{"compound": "interstitial C near the interface of SiO2 on the polar faces of 4H-SiC", "system": "6.8 Å into the 4H-SiC from interface 1, the Si face, (0001), of 4H-SiC against SiO2, bonded to 1 C + 2 Si at charge +2, bonded to 1 C + 3 Si at charge -2", "method": "hybrid DFT (HSE06)", "remark": "one site in one model; this method missed its lab check; includes rebonding", "vertical transition level for charge 0 to -1 above the VBM of 4H-SiC [eV]": 3.35, "E_relax after vertical transition (0 → -1) [eV]": 0.97, "vertical transition level for charge -1 to 0 above the VBM of 4H-SiC [eV]": 1.55, "E_relax after vertical transition (-1 → 0) [eV]": 0.84, "mass-weighted distortion ΔQ (0/-1) [amu^½ Å]": 11.8}